Simulation summary

Ag2Al2Te3Se [C2]
functional: r2SCAN+rVV10
shear modulus μ: 17 GPa
elastic modulus: 46 GPa